1. Cl₆GdMn (space group C2): HSE06 computed VBM–CBM gap 1.4 eV
2. IrO₆RuSn (space group P4₂nm): r²SCAN principal EFG component Vzz at the Sn site 10.1 ×10²¹ V/m², electric field gradient asymmetry η at the tin nucleus 0.03, principal EFG component Vzz at the Ru site 14.4 ×10²¹ V/m², electric field gradient asymmetry η at the ruthenium nucleus 0.02, magnitude of the Ru quadrupole coupling constant 160 MHz, highest-frequency Ru NQR line 48.1 MHz
3. Ba2AgOsO6 (space group I4/m): r²SCAN per-atom electron population of the occupied Ag(4d) states 9.8, barycentre of the filled part of the Ag 4d band referenced to the valence band edge Ev -2.65 eV, per-atom electron population of the occupied Ba(5p) states 5.9, barycentre of the filled part of the Ba 5p band referenced to the valence band edge Ev -12.06 eV, per-atom electron population of the occupied Os(5d) states 4.8, barycentre of the filled part of the Os 5d band referenced to the valence band edge Ev -6.18 eV
4. HgZnTe2 (space group Pmc21): r²SCAN+rVV10 electron density-of-states effective mass 0.056 m0, conduction-band effective DOS at room temperature 3.3e+17 cm^-3, energy distance from the lowest conduction band to the next 0.58 eV, hole effective mass 0.47 m0, hole DOS effective mass 0.62 m0, hole effective density of states (Nv) at room temperature 1.2e+19 cm^-3